Simulation summary

BaPbSSe in R3m, neutral Pb vacancy, 28-atom cell by PW91 → calculated maximum gap around the Fermi energy 1.961 eV, calculated occupied-unoccupied gap 0.000 eV